amorphous Si55Al37Ti8 oxide was studied in a learned potential, where its density equals 2.469 g/cm³, its number density equals 71.795 atoms/nm³ and its mean coordination of the cations equals 4.151.
a-Ge0.42S0.35Se0.23 was studied in r2SCAN meta-GGA (remark: a learned potential made the glass), where its static dielectric constant equals 13.041.
amorphous aluminum silicon oxynitride (Al0.51Si0.49O1.226N0.346) was studied in r²SCAN+rVV10 (remark: a learned potential made the glass; this method failed its lab check; its conductivities tend to be low), where its Allen-Feldman thermal conductivity (100 K) equals 0.489 W/(m K), its Allen-Feldman thermal conductivity (150 K) equals 0.749 W/(m K), its Allen-Feldman thermal conductivity (200 K) equals 0.943 W/(m K), its Allen-Feldman thermal conductivity (250 K) equals 1.08 W/(m K), its Allen-Feldman thermal conductivity (400 K) equals 1.33 W/(m K) and its Allen-Feldman thermal conductivity (500 K) equals 1.41 W/(m K).
a-Se0.69Te0.24In0.07 was studied in r²SCAN+rVV10 (remark: a learned potential made the glass), where its static dielectric constant equals 19.9.